Calculated properties

HSE06+D3(BJ) predicts that gamma-GaSe [R3m] (remark: doubtful: it includes the strain energy of another functional's geometry) has an energy difference ΔE with respect to the P63/mmc phase of -0.21 meV/atom.